Computed values

Task: estimate the r²SCAN result for a silicon–vacancy defect pair (Si_Ga–V_Ga) in GaN (gallium(III) nitride) (charge 0, C1 symmetry, local vibrational mode: the 6th highest of 7, in a phonon gap) (remark: the ground state's spin is unsure).
Answer: vibration angle of the defect's Si atom with respect to the c-axis 69 °